Crystal & Space group & Method & Result \\
\hline
C$_{12}$H$_{12}$N$_{6}$O$_{2}$ & P2$_{1}$/c & r²SCAN+rVV10 & n(N 2p) per atom summed over filled states 3.4; occupied N 2p band center relative to the valence band maximum -3.75 eV \\
BiCuBa & P6$_{3}$/mmc & r²SCAN+rVV10 & n(Ba 5p) per atom summed over filled states 6.0; band center ε_5p − E$_{F}$ of occupied Ba states -14.24 eV; n(Cu 3d) per atom summed over filled states 9.9; band center ε_3d − E$_{F}$ of occupied Cu states -3.05 eV; n(Bi 6s) per atom summed over filled states 1.8; band center ε_6s − E$_{F}$ of occupied Bi states -11.07 eV \\
ScTiIrO6 & P-31c & DFT (r2SCAN) & n(Sc 3d) per atom summed over filled states 1.1; occupied Sc 3d band center relative to the valence band maximum -4.23 eV; n(Ti 3d) per atom summed over filled states 1.9; occupied Ti 3d band center relative to the valence band maximum -4.62 eV; n(Ir 5d) per atom summed over filled states 6.4; occupied Ir 5d band center relative to the valence band maximum -4.50 eV \\
Ru$_{2}$Ga$_{2}$Cu$_{3}$CaO$_{12}$ & C2/m & r²SCAN+U & n(Cu 3d) per atom summed over filled states 9.2; occupied Cu 3d band center relative to the valence band maximum -3.71 eV; n(Ga 4s) per atom summed over filled states 0.5; occupied Ga 4s band center relative to the valence band maximum -6.77 eV; n(Ga 4p) per atom summed over filled states 0.7; occupied Ga 4p band center relative to the valence band maximum -4.80 eV \\